formula, symmetry, case, functional, remark, "E_f − E_f,min for C sites, V-rich limit bounded by zero native defect formation energy [eV]", "E_f − E_f,min for C sites, Si-rich limit bounded by zero native defect formation energy [eV]", "formation energy above that of the most favorable C site, for chemical potentials at the middle of their allowed range [eV]"
hexagonal VSi₂, P6₂22, C at an interstitial site, DFT-r2SCAN, not checked against measurements, 0.27, 0.00, 0.00